First-principles data

crystal, space group, case, method, remark, result
In5Ga3As5Sb3, Cm, "neutral point defect As_{Ga} (site 2 of 3), 48-atom supercell, referenced to the pure elements", vdW-DF-cx, doubtful: it includes the strain energy of another functional's geometry, defect formation energy 1.56 eV
YNi2Al3, P6/mmm, "point defect Ga_{Al} (site 1 of 2), on 1 of 18 sublattice sites", DFT-LDA, doubtful: it includes the strain energy of another functional's geometry, ΔE_sub 0.07 eV